Relaxed structures from a DFT study of the reaction F* + SiF3* → SiF4 (ligand's removal by a reducing agent's fragment; following SiF4 → SiF3* + F*; the grafted Si is bonded to one Pt of the surface) on bare Pt(111)

They can include metastable forms and reference structures, such as a clean host or a free molecule. Learned potentials proposed many of the starting structures, and made any amorphous part.

A slab (F4Pt64Si), relaxed in r2SCAN+rVV10 with the first 32 atoms held:
69
Lattice="11.1024 0 0 -5.5512 9.615 0 0 0 22.5" pbc="T T F"
Pt 0 1.603 6
Pt 2.776 1.603 6
Pt 5.551 1.603 6
Pt 8.327 1.603 6
Pt -1.388 4.006 6
Pt 1.388 4.006 6
Pt 4.163 4.006 6
Pt 6.939 4.006 6
Pt -2.776 6.41 6
Pt 0 6.41 6
Pt 2.776 6.41 6
Pt 5.551 6.41 6
Pt -4.163 8.814 6
Pt -1.388 8.814 6
Pt 1.388 8.814 6
Pt 4.163 8.814 6
Pt 1.388 0.801 8.266
Pt 4.163 0.801 8.266
Pt 6.939 0.801 8.266
Pt 9.715 0.801 8.266
Pt 0 3.205 8.266
Pt 2.776 3.205 8.266
Pt 5.551 3.205 8.266
Pt 8.327 3.205 8.266
Pt -1.388 5.609 8.266
Pt 1.388 5.609 8.266
Pt 4.163 5.609 8.266
Pt 6.939 5.609 8.266
Pt -2.776 8.012 8.266
Pt 0 8.012 8.266
Pt 2.776 8.012 8.266
Pt 5.551 8.012 8.266
Pt 5.552 -0.001 10.504
Pt -1.39 2.415 10.534
Pt 1.389 2.403 10.505
Pt 4.165 2.411 10.505
Pt 6.935 2.408 10.502
Pt -2.771 4.805 10.532
Pt -0.011 4.803 10.535
Pt 2.776 4.811 10.504
Pt 5.548 4.827 10.525
Pt -1.393 7.212 10.502
Pt 1.398 7.209 10.499
Pt 4.177 7.203 10.534
Pt 6.92 7.204 10.525
Pt -2.781 9.61 10.505
Pt 2.783 9.607 10.499
Pt 5.549 9.612 10.504
Pt 0.011 1.581 12.776
Pt 2.778 1.601 12.788
Pt 5.545 1.597 12.789
Pt 8.313 1.58 12.773
Pt -1.386 4.005 12.846
Pt 1.411 4.007 12.776
Pt 4.158 3.994 12.794
Pt 6.912 3.995 12.773
Pt -2.779 6.439 12.773
Pt 0.013 6.432 12.773
Pt 2.768 6.415 12.794
Pt -4.156 8.825 12.794
Pt -1.386 8.821 12.789
Pt 1.385 8.815 12.79
Pt 4.155 8.817 12.794
Pt 5.547 6.412 12.935
F -1.43 4.024 14.791
Si 5.569 6.401 15.198
F 5.543 4.938 15.796
F 6.849 7.109 15.794
F 4.321 7.152 15.813

A slab (F4Pt64Si), relaxed in r2SCAN+rVV10 with the first 32 atoms held:
69
Lattice="11.1024 0 0 -5.5512 9.615 0 0 0 22.5" pbc="T T F"
Pt 0 1.603 6
Pt 2.776 1.603 6
Pt 5.551 1.603 6
Pt 8.327 1.603 6
Pt -1.388 4.006 6
Pt 1.388 4.006 6
Pt 4.163 4.006 6
Pt 6.939 4.006 6
Pt -2.776 6.41 6
Pt 0 6.41 6
Pt 2.776 6.41 6
Pt 5.551 6.41 6
Pt -4.163 8.814 6
Pt -1.388 8.814 6
Pt 1.388 8.814 6
Pt 4.163 8.814 6
Pt 1.388 0.801 8.266
Pt 4.163 0.801 8.266
Pt 6.939 0.801 8.266
Pt 9.715 0.801 8.266
Pt 0 3.205 8.266
Pt 2.776 3.205 8.266
Pt 5.551 3.205 8.266
Pt 8.327 3.205 8.266
Pt -1.388 5.609 8.266
Pt 1.388 5.609 8.266
Pt 4.163 5.609 8.266
Pt 6.939 5.609 8.266
Pt -2.776 8.012 8.266
Pt 0 8.012 8.266
Pt 2.776 8.012 8.266
Pt 5.551 8.012 8.266
Pt 2.777 0 10.505
Pt -1.385 2.403 10.504
Pt 1.39 2.41 10.505
Pt 4.16 2.409 10.503
Pt 6.938 2.413 10.533
Pt 0.002 4.811 10.503
Pt 2.774 4.828 10.525
Pt 5.559 4.804 10.534
Pt 8.318 4.804 10.534
Pt -1.377 7.209 10.499
Pt 1.403 7.203 10.534
Pt 4.147 7.203 10.526
Pt 6.934 7.212 10.503
Pt 0.007 9.607 10.499
Pt 2.774 9.612 10.503
Pt 5.547 9.609 10.505
Pt 0.004 1.599 12.788
Pt 2.772 1.597 12.79
Pt 5.538 1.582 12.772
Pt 8.339 1.58 12.774
Pt -1.361 4.007 12.774
Pt 1.384 3.993 12.793
Pt 4.138 3.995 12.776
Pt 6.943 4.006 12.846
Pt -2.759 6.433 12.773
Pt -0.003 6.416 12.795
Pt 5.552 6.437 12.775
Pt -4.16 8.821 12.79
Pt -1.39 8.815 12.791
Pt 1.38 8.818 12.792
Pt 4.173 8.823 12.796
Pt 2.774 6.412 12.935
F 6.927 4.006 14.791
Si 2.798 6.422 15.197
F 2.318 5.047 15.811
F 4.237 6.702 15.785
F 1.849 7.533 15.803

A slab (F4Pt64Si), relaxed in r2SCAN+rVV10 with the first 32 atoms held:
69
Lattice="11.1024 0 0 -5.5512 9.615 0 0 0 22.5" pbc="T T F"
Pt 0 1.603 6
Pt 2.776 1.603 6
Pt 5.551 1.603 6
Pt 8.327 1.603 6
Pt -1.388 4.006 6
Pt 1.388 4.006 6
Pt 4.163 4.006 6
Pt 6.939 4.006 6
Pt -2.776 6.41 6
Pt 0 6.41 6
Pt 2.776 6.41 6
Pt 5.551 6.41 6
Pt -4.163 8.814 6
Pt -1.388 8.814 6
Pt 1.388 8.814 6
Pt 4.163 8.814 6
Pt 1.388 0.801 8.266
Pt 4.163 0.801 8.266
Pt 6.939 0.801 8.266
Pt 9.715 0.801 8.266
Pt 0 3.205 8.266
Pt 2.776 3.205 8.266
Pt 5.551 3.205 8.266
Pt 8.327 3.205 8.266
Pt -1.388 5.609 8.266
Pt 1.388 5.609 8.266
Pt 4.163 5.609 8.266
Pt 6.939 5.609 8.266
Pt -2.776 8.012 8.266
Pt 0 8.012 8.266
Pt 2.776 8.012 8.266
Pt 5.551 8.012 8.266
Pt 0 0.005 10.504
Pt 8.329 0.006 10.505
Pt -1.388 2.422 10.531
Pt 1.387 2.403 10.505
Pt 4.165 2.418 10.535
Pt 6.942 2.404 10.508
Pt -2.759 4.802 10.528
Pt -0.016 4.803 10.525
Pt 2.777 4.804 10.527
Pt 5.548 4.802 10.535
Pt -4.156 7.204 10.499
Pt -1.388 7.21 10.51
Pt 1.381 7.207 10.499
Pt 4.165 7.213 10.503
Pt -2.773 9.612 10.499
Pt -0.001 9.613 10.5
Pt 0 1.588 12.787
Pt 2.766 1.578 12.772
Pt 5.566 1.58 12.775
Pt 8.332 1.591 12.793
Pt 1.376 4.014 12.771
Pt 4.168 4.001 12.846
Pt 6.956 4.013 12.779
Pt -2.777 6.42 12.796
Pt 0.007 6.422 12.792
Pt 2.768 6.436 12.772
Pt 5.565 6.434 12.778
Pt -4.161 8.814 12.788
Pt -1.386 8.809 12.789
Pt 1.39 8.817 12.789
Pt 4.165 8.815 12.789
Pt -1.385 4.007 12.939
F 4.119 4.041 14.789
Si -1.331 3.985 15.202
F -0.143 3.111 15.771
F 8.448 3.392 15.828
F -1.156 5.429 15.817

A slab (F4Pt64Si), relaxed in r2SCAN+rVV10 with the first 32 atoms held:
69
Lattice="11.1024 0 0 -5.5512 9.615 0 0 0 22.5" pbc="T T F"
Pt 0 1.602 6
Pt 2.776 1.602 6
Pt 5.551 1.602 6
Pt 8.327 1.602 6
Pt -1.388 4.006 6
Pt 1.388 4.006 6
Pt 4.163 4.006 6
Pt 6.939 4.006 6
Pt -2.776 6.41 6
Pt 0 6.41 6
Pt 2.776 6.41 6
Pt 5.551 6.41 6
Pt -4.163 8.814 6
Pt -1.388 8.814 6
Pt 1.388 8.814 6
Pt 4.163 8.814 6
Pt 1.388 0.801 8.266
Pt 4.163 0.801 8.266
Pt 6.939 0.801 8.266
Pt 9.715 0.801 8.266
Pt 0 3.205 8.266
Pt 2.776 3.205 8.266
Pt 5.551 3.205 8.266
Pt 8.327 3.205 8.266
Pt -1.388 5.609 8.266
Pt 1.388 5.609 8.266
Pt 4.163 5.609 8.266
Pt 6.939 5.609 8.266
Pt -2.776 8.012 8.266
Pt 0 8.012 8.266
Pt 2.776 8.012 8.266
Pt 5.551 8.012 8.266
Pt 0.002 0.002 10.503
Pt 2.783 0.001 10.499
Pt 5.556 0.009 10.506
Pt 8.323 0.008 10.497
Pt -1.388 2.407 10.508
Pt 1.391 2.407 10.505
Pt 4.168 2.406 10.502
Pt 6.937 2.422 10.524
Pt -0.004 4.81 10.505
Pt 2.783 4.807 10.504
Pt 8.315 4.801 10.535
Pt -1.389 7.211 10.5
Pt 1.388 7.216 10.499
Pt 4.176 7.202 10.528
Pt 6.934 7.207 10.537
Pt 5.569 4.812 10.559
Pt 0.007 1.612 12.786
Pt 2.782 1.61 12.788
Pt 5.557 1.596 12.792
Pt 8.337 1.597 12.786
Pt -1.367 4.015 12.793
Pt 1.39 4.008 12.786
Pt 4.153 3.995 12.778
Pt -2.735 6.423 12.783
Pt 0.009 6.416 12.792
Pt 2.753 6.417 12.773
Pt 5.552 6.422 12.847
Pt -4.141 8.842 12.772
Pt -1.376 8.824 12.788
Pt 1.39 8.818 12.79
Pt 4.158 8.839 12.769
Pt 6.959 3.994 12.932
F 5.537 6.471 14.799
Si 7.02 3.875 15.2
F 7.771 2.558 15.673
F 5.589 3.791 15.854
F 7.818 5.064 15.859

A slab (F4Pt64Si), relaxed in r2SCAN+rVV10 with the first 32 atoms held:
69
Lattice="11.1024 0 0 -5.5512 9.615 0 0 0 25" pbc="T T F"
Pt 0 1.602 6
Pt 2.776 1.602 6
Pt 5.551 1.602 6
Pt 8.327 1.602 6
Pt -1.388 4.006 6
Pt 1.388 4.006 6
Pt 4.163 4.006 6
Pt 6.939 4.006 6
Pt -2.776 6.41 6
Pt 0 6.41 6
Pt 2.776 6.41 6
Pt 5.551 6.41 6
Pt -4.163 8.814 6
Pt -1.388 8.814 6
Pt 1.388 8.814 6
Pt 4.163 8.814 6
Pt 1.388 0.801 8.266
Pt 4.163 0.801 8.266
Pt 6.939 0.801 8.266
Pt 9.715 0.801 8.266
Pt 0 3.205 8.266
Pt 2.776 3.205 8.266
Pt 5.551 3.205 8.266
Pt 8.327 3.205 8.266
Pt -1.388 5.609 8.266
Pt 1.388 5.609 8.266
Pt 4.163 5.609 8.266
Pt 6.939 5.609 8.266
Pt -2.776 8.012 8.266
Pt 0 8.012 8.266
Pt 2.776 8.012 8.266
Pt 5.551 8.012 8.266
Pt 0.002 0.002 10.503
Pt 2.783 0.002 10.499
Pt 5.556 0.009 10.506
Pt 8.323 0.008 10.497
Pt -1.388 2.407 10.508
Pt 1.392 2.407 10.505
Pt 4.169 2.406 10.502
Pt 6.937 2.422 10.524
Pt -0.004 4.81 10.505
Pt 2.784 4.808 10.504
Pt 8.315 4.8 10.535
Pt -1.388 7.211 10.5
Pt 1.388 7.216 10.499
Pt 4.177 7.202 10.528
Pt 6.935 7.207 10.536
Pt 5.57 4.813 10.56
Pt 0.008 1.612 12.786
Pt 2.783 1.61 12.788
Pt 5.558 1.596 12.792
Pt 8.337 1.596 12.786
Pt -1.367 4.015 12.794
Pt 1.391 4.008 12.786
Pt 4.154 3.996 12.779
Pt -2.734 6.423 12.782
Pt 0.01 6.416 12.792
Pt 2.754 6.417 12.774
Pt 5.553 6.421 12.848
Pt -4.14 8.842 12.772
Pt -1.376 8.823 12.788
Pt 1.391 8.818 12.79
Pt 4.159 8.838 12.77
Pt 6.96 3.994 12.932
F 5.548 6.474 14.8
Si 7.02 3.873 15.201
F 7.766 2.552 15.673
F 5.588 3.792 15.855
F 7.821 5.057 15.862
